First-principles data

Q: What does transition-state theory on PBEsol with r2SCAN+rVV10's prefactor give for a lone Ru adatom on an Ta-doped Ru(0001) surface (1/4 of top-layer sites substituted) (remark: not checked against measurements; functionals disagree on its spin; the added element's arrangement is assumed)?
A: The per-path rate constant for hopping in the lowest-barrier direction at 25 °C is 230 s⁻¹, the per-path rate constant for hopping in the lowest-barrier direction at 100 °C is 24000 s⁻¹, the per-path rate constant for hopping in the lowest-barrier direction at 250 °C is 4.8e+06 s⁻¹ and the per-path rate constant for hopping in the lowest-barrier direction at 400 °C is 9.1e+07 s⁻¹.

Q: What does transition-state theory on r2SCAN+rVV10 give for a single Ta atom adsorbed on Cu(111) (remark: this method missed its lab check on barriers; only a scale, as the barrier is under 3 kT)?
A: The per-path rate constant for hopping in the lowest-barrier direction at 25 °C is 5.9e+11 s⁻¹, the per-path rate constant for hopping in the lowest-barrier direction at 100 °C is 7.3e+11 s⁻¹, the per-path rate constant for hopping in the lowest-barrier direction at 250 °C is 9.3e+11 s⁻¹ and the per-path rate constant for hopping in the lowest-barrier direction at 400 °C is 1.1e+12 s⁻¹.

Q: What does transition-state theory on r2SCAN+rVV10 give for a single Mn adatom on W(110) (remark: this method missed its lab check on barriers)?
A: The per-path rate constant for hopping in the lowest-barrier direction at 25 °C is 3.8e+06 s⁻¹, the per-path rate constant for hopping in the lowest-barrier direction at 100 °C is 5.6e+07 s⁻¹, the per-path rate constant for hopping in the lowest-barrier direction at 250 °C is 1.2e+09 s⁻¹ and the per-path rate constant for hopping in the lowest-barrier direction at 400 °C is 6.5e+09 s⁻¹.

Q: What does transition-state theory on r2SCAN+rVV10 with PBEsol's prefactor give for a single Mo adatom on Mo(110) with Cr in a quarter of its top layer (remark: not checked against measurements; the added element's arrangement is assumed)?
A: The per-path rate constant for hopping in the lowest-barrier direction at 25 °C is 0.025 s⁻¹, the per-path rate constant for hopping in the lowest-barrier direction at 100 °C is 16 s⁻¹, the per-path rate constant for hopping in the lowest-barrier direction at 250 °C is 24000 s⁻¹ and the per-path rate constant for hopping in the lowest-barrier direction at 400 °C is 1.4e+06 s⁻¹.